DFT results

Ho5Ir2O12 (#12); r²SCAN (remark: 4f levels left out); net moment without 4f moments: 3 μB per formula unit; magnetisation without 4f moments: 0.14 T; spin polarisation at Fermi level percent without 4f moments: -100
Fe5SiC (Cmc21); r²SCAN; energy of formation: -0.07 eV/atom